{"compound": "α-cristobalite SiO2(101) with 4.9 single silanols per nm²", "system": "band of the Si-O stretch of O bonded to Hf and Si (mixed with the Hf-O stretch of O bonded to Hf and Si; one mode per cell) at the reacting site before the step O-HfBr3* + NH3 → O-HfBr2(NH2)* + HBr (earlier: HfBr4 binds at O-H and loses Br as HBr), 1.6 nm² cell", "method": "HSE06-D3(BJ)", "remark": "such values missed their lab check in r2SCAN+rVV10", "harm. freq. [cm-1]": 1034}